| formula | space group | system | method | result |
|---|---|---|---|---|
| PdAu | R-3m | (10-10)-oriented surface, d_slab = 4.9 Å | DFT-PBEsol | nearest-neighbor distance averaged over all atoms 2.687 Å; slab thickness between the outermost nuclei 4.692 Å; minimum atomic pair distance r_min 2.655 Å |
| GaAlSbBi | R3m | (11-20) surface, 9.0 Å film | DFT-PBEsol | CBM depth below vacuum 3.92 eV |